First-principles data

HSE06 on r2SCAN geometries predicts that an O atom (bonded to 4 In; 3.22 Å from the defect) at an O vacancy (charge 0; the missing O was bonded to 3 In; nearest metals In at 1.5 Å, In at 1.8 Å, In at 3.0 Å, In at 3.6 Å and In at 3.7 Å) in a-In2O3 (remark: such values missed their lab check; a learned potential made the glass) has a ¹⁷O quadrupole coupling C_Q (eQV_zz/h) of -1.94 MHz.
harmonic transition-state theory on RPBE//rev-vdW-DF2 predicts that the reaction C2H4* → CH2CH* + H* on Mo(110) precovered with 8.0 O per nm² (1.12 nm² cell) (remark: the layer rearranges into a higher form than its reference, and a lower one may exist) has a log10(k1/s⁻¹), forward step, T = 200 °C of 6.3, a log10(k1/s⁻¹), forward step, T = 300 °C of 7.5, a log10(k1/s⁻¹), forward step, T = 400 °C of 8.3 and a log10 of the backward rate constant in site⁻¹ s⁻¹ at 300 °C and unit coverages of 8.0.
PBEsol on rescaled r2SCAN geometries gives a free-standing 0.44 nm thick (100) film of CoSi in P213 (8 atomic layers, both faces Co/Si-terminated and cut 0.87 Å above the next Co/Si layer, 300 K, current along the less conductive in-plane <100> axis) (remark: not checked against measurements; the relaxation wasn't fully converged; functionals differ widely on its moments) a ballistic Landauer conductance per unit width at μ − EF = -0.2 eV of 3.19 G₀/nm, a ballistic Landauer conductance per unit width at μ − EF = -0.1 eV of 2.31 G₀/nm, a ballistic Landauer conductance per unit width at μ − EF = +0.1 eV of 2.19 G₀/nm and a ballistic Landauer conductance per unit width at μ − EF = +0.2 eV of 4.07 G₀/nm.
transition-state theory with Eckart tunneling on PW6B95-D3(BJ)//ωB97X-D3(BJ) predicts that the gas-phase addition MoO2F2 + SiH4 → Mo(SiH3O)(OH)F2 (remark: not checked against measurements; needs a change of spin, so may be far slower; may be far slower at low pressure; a path in another spin may be far faster) has a decadic logarithm of the infinite-pressure rate coefficient in cm³ s⁻¹ molecule⁻¹ for the singlet route at 100 °C of -35.0, a decadic logarithm of the infinite-pressure rate coefficient in cm³ s⁻¹ molecule⁻¹ for the singlet route at 200 °C of -30.5, a decadic logarithm of the infinite-pressure rate coefficient in cm³ s⁻¹ molecule⁻¹ for the singlet route at 300 °C of -27.5 and a decadic logarithm of the infinite-pressure rate coefficient in cm³ s⁻¹ molecule⁻¹ for the singlet route at 400 °C of -25.3.
B3LYP-D4/C-PCM gives the second transition state in the aqueous cleavage of the Hf-N bond of Hf(OH)3-NHHf(OH)3 (a cluster model of the oxidised surface of a nitride of Hf) by H2O2 (keeping its O-O bond) (3 further explicit waters, etchant at 1 mol/L, a path on which the metal first binds the new group; at this point: Hf-O forms and H transfer) a Hf–N_LG distance (LG: leaving group) of 2.356 Å, an imaginary frequency magnitude of 601 1/cm, an internuclear distance of the nascent Hf–O bond of 2.165 Å and an angle between the incoming and leaving groups at the reaction center of 84 degrees.
PBEsol ΔSCF on HSE06 geometries gives an O atom (bonded to 2 Ge at 1.75 to 1.76 Å with an angle of 120°; 5.0 Å into the amorphous GeO2 from the interface) in a stack of N-incorporated GeO2 on Ge(001) (remark: atoms' shifts narrowly missed their lab check; one small model of the interface) a ΔBE(O 1s) vs. the amorphous GeO2 interior mean of -0.13 eV, an initial-state (IS) term of the O 1s core-level shift (CLS) with the mean line inside the amorphous GeO2 taken as zero of -0.10 eV and a final-state contribution to the O 1s core-level shift relative to the mean line inside the amorphous GeO2 of -0.03 eV.
PBEsol on HSE06 geometries predicts that N on O's site next to N on O's site in monoclinic HfO2 in P21/c (charge -1, spin 1/2, on the O site with 4 Hf at a mean 2.20 Å and the O site with 4 Hf at a mean 2.20 Å, about Ci symmetry, nucleus: O with 3 Hf at 2.04 to 2.12 Å, 4.29 Å from the atom with the most spin, mean of 2 alike) (remark: this charge is never the stable one) has a Fermi contact hyperfine coupling a_iso of ¹⁷O of -2.16 MHz, a ¹⁷O dipolar hyperfine coupling T (A∥ = a_iso + 2T) of -0.98 MHz, a ¹⁷O nuclear quadrupole coupling e²Qq/h of -0.69 MHz and a site spin magnetisation (Voronoi-cell integration) of 0.006 electrons.
RPBE//rev-vdW-DF2 gives cleavage of hydrogen from surface-bound CH3O, with HCHO and H both staying adsorbed, on C54-TiSi2(111) terminated by silicon an activation energy from the adsorbed reactant of 1.30 eV.
DFT-r2SCAN gives an O atom (bonded to 1 In, 1 Ga and 2 Zn; 3.28 Å from the defect) at an O vacancy (charge 0; the missing O was bonded to 1 In, 1 Ga and 1 Zn; nearest metals Ga at 1.8 Å, In at 2.1 Å, Zn at 2.4 Å, Ga at 2.8 Å and Ga at 3.2 Å) in a-InGaZnO4 (remark: not checked against measurements; a learned potential made the glass; it may ionize in a larger cell; with the core hole its sign may differ) an initial-state ΔBE(O 1s) vs. the O mean in the defect-free film of 0.08 eV and an initial-state O 1s core-level shift (CLS) from the same atom's binding energy in the pristine structure of 0.14 eV.
CCSD(T)//ωB97X-D3(BJ) predicts that gaseous Ni(MeCp) (name: (methylcyclopentadienyl)nickel) (remark: a ground state's spin is unsure) has an adiabatic ionization energy of 6.73 eV.
r2SCAN-D4//ωB97X-D3(BJ) predicts that the gas-phase ion-pair formation e⁻ + SiEt(OMe) → Si(OMe)⁺ + C2H5⁻ + e⁻ (remark: not checked against measurements) has a 0 K thermochemical limit for the reaction of 9.50 eV.
rev-vdW-DF2 gives the surface reaction SiCl3N(CH3)2* → SiCl2N(CH3)2* + Cl* on the Si-terminated PtSi(011) surface (axes b < a < c) (remark: this method missed its lab check) an activation energy from the adsorbed reactant of 0.55 eV and a transition-state level on the energy profile, with the gas-phase reactant as zero of -0.35 eV.
DFT-r2SCAN predicts that the hcp Ru (10-13)[1-210] symmetrical tilt grain boundary containing N (interstitial site, solute coverage 4.5 atoms/nm²) has a minimum N–Ru separation of 1.91 Å, a net atomic charge of the N solute from Bader analysis of -1.05 e and an expansion normal to the boundary relative to the clean boundary of 0.22 Å.
DFT-r2SCAN gives the recoil ejection of F from the surface of Si0.5Ge0.5(100)-(2×1), with one H on each dimer atom, then modified (H replaced by F: 3.3 per nm²) (kick along the outward normal to the F atom, which has 1 F-Si bond to the surface and is outermost, 1.22 nm² cell at 0 K) (remark: Bader's method divides the host's own bonds unreliably) an average net atomic charge (Bader) per Si atom bonded to it before the recoil is applied of 1.11 e.
HSE06 on r2SCAN+rVV10 geometries gives α-PbO2-type TiO2 with 1 Lu and 1 Ta both substituting for Ti per 8 formula units (most stable configuration found, fully relaxed cell) (remark: the same calculation in r2SCAN+rVV10 missed its lab check; functionals give different forms of the α-PbO2-type cell; these methods wrongly put other TiO2 phases below rutile; the α-PbO2-type cell's phonons weren't tested) a total-energy difference (this phase minus rutile) of -37.5 meV per formula unit.
ωB97M-V//r2SCAN+rVV10 predicts that gaseous InF(NMe2)2 (remark: only r2SCAN+rVV10 has a lab check's verdict) has a dimerisation energy per dimer, negative if bound of -2.42 eV.
DFT-HSE06 predicts that an O atom (bonded to 3 Hf at 2.02 to 2.08 Å; 1.3 Å into the amorphous HfO2 from the interface) in a stack of amorphous HfO2 film on amorphous SiO2 (remark: one small model of the interface) has an IAO atomic charge of oxygen in the electronic ground state of -0.74 e.
DFT-r2SCAN gives an O atom (bonded to 3 Zn; 3.14 Å from the defect) at an O vacancy holding two H (charge 0; as two H on metals; the missing O was bonded to 4 Zn; nearest metals Zn at 1.9 Å, Zn at 2.0 Å, Zn at 2.1 Å, Zn at 2.1 Å and Zn at 3.7 Å) in amorphous In-Ga-Zn oxide (In:Ga:Zn = 1:1:4) (remark: such values missed their lab check; a learned potential made the glass; includes a lasting rearrangement of the glass) a ¹⁷O quadrupole coupling C_Q (eQV_zz/h) of 4.46 MHz and a quadrupolar asymmetry parameter ηQ of 0.39.
ωB97M-V//ωB97X-D3(BJ) gives gaseous TaEt (name: ethyltantalum) (remark: the singlet is spin-contaminated, so the true gap is probably about twice this) a S–T gap E_singlet − E_triplet (without ZPVE) of 0.32 eV.
HSE06 ΔSCF on r2SCAN geometries gives the N–O complex (N_Si–O_i) in diamond cubic Si (charge -1, atom: N with 3 Si at 1.78 to 1.84 Å, part of the defect) (remark: such values missed their lab check; one k-point can split like atoms by about 0.3 eV) a ΔEB(N 1s) relative to N_Si (q = -1) of -0.04 eV.
RPBE//rev-vdW-DF2 predicts that IrF6* + Zn* -> IrF5* + ZnF* on Ir (111) has an activation energy relative to the separately adsorbed reactants of 0.31 eV.
PBEsol on r2SCAN geometries predicts that iridium interstitial in amorphous Ti42C17N41 (largest-void insertion with ionic relaxation, mean of the per-site values) (remark: the same calculation in r2SCAN missed its lab check; a learned potential made the glass; single hops understate the barrier to diffusion) has a smallest single-jump activation barrier of 1.27 eV and a solution energy at the transition state of the lowest-barrier hop (bulk Ir reference) of 1.85 eV.
r2SCAN ΔSCF on r2SCAN+rVV10 geometries predicts that an F atom (in CF; bonded to C) of reacted CF2 (split into CF (on Al and N) and F (on Al)) on AlN(10-10) (clean surface) (adsorbed at an areal density of 1.08/nm²) (remark: its lab check passed, but had no case like this; other products may be lower) has an EB(F 1s) (adsorbate-free surface E_vac = 0, calibrated to one experimental line) of 690.96 eV.
r2SCAN+rVV10 predicts that the reaction O-H* + SiH3(NiPr2) → O-SiH3* + HNiPr2 (SiH3(NiPr2) = (diisopropylamino)silane) on a-SiO2 with an OH site density of 4.1 sites/nm² (A = 1.45 nm² per cell) (remark: not checked against measurements; one patch of a glass that a learned potential made; the reference surface relaxed to a lower form; the slab has a lower form) has an adsorbed-product state energy with respect to the isolated reactants of -1.14 eV, a ΔE_rxn (separated reactants → separated products) of -0.70 eV and a desorption energy of the gaseous by-product of 0.43 eV.